Computed values

* V_O–N complex near the a-Al2O3/a-InGa3Zn2O8 interface, 0.3 Å from interface 1 on the amorphous InGa3Zn2O8 side: TASK (remark: one site in one model; a metastable level in HSE06; includes a wider rearrangement of the stack; the same calculation in HSE06 missed its lab check) ε(+2/+1) − E_VBM, a-InGa3Zn2O8 1.41 eV
* V_O with NH added, near the amorphous HfO2/amorphous InGa3Zn2O8 interface, 0.7 Å from interface 1 on the amorphous InGa3Zn2O8 side: r2SCAN (remark: one site in one model; a metastable level in HSE06; the glass itself may hold the carrier; the passivant doesn't stay bonded at the defect; the same calculation in HSE06 missed its lab check) ε(+1/0) − E_VBM, a-InGa3Zn2O8 0.43 eV